Simulation summary

Task: estimate the TASK result for O on As's site with added H near the interface of Al2O3 on As-terminated In0.5Ga0.5As(001) (top interface Al$_{2}$O$_{3}$/In$_{0.5}$Ga$_{0.5}$As(001) with As termination, no. 1, 4.4 Å on the In$_{0.5}$Ga$_{0.5}$As side) (remark: one site in one model; a metastable level in HSE06; its depth differs with its charge; the same calculation in HSE06 missed its lab check).
Answer: +2/+1 CTL relative to the In$_{0.5}$Ga$_{0.5}$As VBM 0.06 eV